- Ba2Ag2Al (space group No. 71), same cell size and shape as Sr2Ag2Al: HSE06 (remark: without LO-TO splitting) top optical phonon 233 cm-1
- Li2HfCl6 (space group R-3), -1% uniaxial strain along [11-20]: PET-OMat-S+D3(BJ) (machine-learned potential) (remark: without LO-TO splitting) top optical phonon 333 cm-1
- Ti2NbAu (space group No. 225): SevenNet-0 (machine-learned potential) (remark: without LO-TO splitting) top optical phonon 134 cm-1
- LaY2O4I (space group No. 123), same cell size and shape as LaSb2O4I: HSE06 (remark: without LO-TO splitting) top optical phonon 564 cm-1